DFT results

When TaZr2MoP4 in Pmm2 is calculated with DFT-PBEsol (remark: without LO-TO splitting), the ω_max(Γ) is 397 1/cm.